| Crystal | Symmetry | Case | Theory | Remark | ΔE relative to the P63mc configuration [meV atom⁻¹] |
|---|---|---|---|---|---|
| WAsBr | No. 156 | - | GGA-PBEsol | doubtful: it includes the strain energy of another functional's geometry | 134.5 |
| MgZn2O3 | P3m1 | P3m1 order with 17% unlike pairs | GGA-PBE | doubtful: it includes the strain energy of another functional's geometry | 2.099 |
| TiSiC₂ | No. 156 | P3m1 ordered phase, 12% dissimilar pairs | revPBE | doubtful: it includes the strain energy of another functional's geometry | -55.45 |
| ordered Hg₀.₅Mg₀.₅Se | No. 156 | P3m1 ordered phase, 38% dissimilar pairs | RPBE | doubtful: it includes the strain energy of another functional's geometry | -4.559 |
| MgCdSe2 | P3m1 | P3m1 order with 38% unlike pairs | PET-OMat-S (machine-learned potential) | - | -0.711 |
| WSiC₂ | No. 156 | P3m1 ordered phase, 12% dissimilar pairs | GGA-PBE | doubtful: it includes the strain energy of another functional's geometry | -113.2 |
| In₃PAs₂ | No. 156 | P3m1 ordered phase, 17% dissimilar pairs | PBE+D3 | - | -0.162 |
| Ga₃PAs₂ | No. 156 | P3m1 ordered phase, 33% dissimilar pairs | LDA | - | -0.003 |
| ZrSiC2 | P3m1 | P3m1 order with 12% unlike pairs | PET-OMat-S (machine-learned potential) | - | -110.5 |
| PbSiC2 | P3m1 | P3m1 order with 38% unlike pairs | r2SCAN+D3(BJ) | doubtful: it includes the strain energy of another functional's geometry | 15.84 |
| gallium aluminum nitride (GaAl₂N₃) | No. 156 | P3m1 ordered phase, 33% dissimilar pairs | GGA-PBEsol | - | -0.048 |
| NbSiC2 | P3m1 | P3m1 order with 38% unlike pairs | SCAN | doubtful: it includes the strain energy of another functional's geometry | -53.06 |